[DFT (PBEsol)] YBe2B2C [I4/mmm]: formation energy = -0.26 eV/atom
[r2SCAN+rVV10] Al4Y3SbSe12 [Pm]: formation energy = -1.32 eV/atom
[DFT (r2SCAN)] GaZnEr [P63mc]: formation energy = -0.67 eV/atom
[DFT (r2SCAN)] MnHgS2 [P-4m2]: formation energy = -0.66 eV/atom